Computed values

one adsorbed Cl atom on an Ti(0001) substrate by r2SCAN+rVV10 (remark: this method missed its lab check on barriers) -> activation energy for adatom hopping along the easiest direction 0.263 eV